Calculated properties

Within r²SCAN, cubic Laves phase Ir2Ho is found to have a per-atom electron population of the occupied Ho(5d) states of 2.2, a holmium 5d band centre (filled states only, Fermi level at zero) of -3.06 eV, a per-atom electron population of the occupied Ir(5d) states of 7.9 and an iridium 5d band centre (filled states only, Fermi level at zero) of -3.10 eV.
Within r2SCAN+rVV10, Sb2Te2Se (Pnma, no. 62) is found to have an occupied Te 5p band center relative to the valence band maximum of -2.38 eV, a per-atom electron population of the occupied Se(4p) states of 4.5 and an occupied Se 4p band center relative to the valence band maximum of -2.72 eV.
Within r2SCAN+rVV10, In2Cd3Cl8 (C2/m, no. 12) is found to have a second-order elastic constant C46 of -0.9 GPa.
ZrNi2Zn (Fm-3m) was studied in r²SCAN, where its K_0 equals 160 GPa.
Al9Rh2Ca (P6/mmm, no. 191) was studied in r²SCAN, where its average imaginary part of the interband relative permittivity (800–2500 nm) equals 18.
Cd2InPaO6 (R3) was studied in r²SCAN, where its formation energy per atom equals -2.3 eV atom⁻¹.
Within r2SCAN+rVV10, LaCaTeSe (R3m, no. 160) is found to have an absorption cross section per particle volume (C_abs/V) for a small sphere immersed in water, 400 to 700 nm of 8.4 μm²/μm³ and an absorption cross section per particle volume (C_abs/V) for a small sphere immersed in water, 700 to 1350 nm of 22 μm²/μm³.
Within r²SCAN, TcRb2ClF5 (I4mm, no. 107) is found to have a principal component of the electric field gradient at the rubidium site of -2.75 ×10²¹ V/m², an asymmetry parameter of the electric field gradient at Rb of 0.50, a magnitude of the Rb quadrupole coupling constant of 8.88 MHz, a Rb NQR frequency ν_NQR (highest line) of 4.63 MHz, a principal component of the electric field gradient at the technetium site of 2.34 ×10²¹ V/m² and an asymmetry parameter of the electric field gradient at Tc of 0.00.